First-principles data

* AgZnGaTe3 (I-42d), (106) slab: r2SCAN meta-GGA surface energy per unit area 0.3 J/m²
* Ba4Sr2Y3Sb3O18 (P1), (11-4) slab: r2SCAN meta-GGA surface energy per unit area 1.3 J/m²
* ZrTeS (P3m1), (0001) slab: r2SCAN+rVV10 surface energy per unit area 0.2 J/m²
* SrZn (Pnma), (101) slab: r2SCAN meta-GGA surface energy per unit area 0.5 J/m²
* AlB2-type ThSi2, (10-10) slab: r2SCAN meta-GGA surface energy per unit area 1.0 J/m²
* Sr12CaAu7 (R-3), (52-70) slab: r2SCAN meta-GGA surface energy per unit area 0.5 J/m²
* PbY16Zn7S32 (P-43m), (100) surface: r2SCAN meta-GGA surface energy per unit area 0.6 J/m²
* PdAg7 (Fm-3m), (331) slab: r2SCAN+rVV10 surface energy per unit area 1.4 J/m²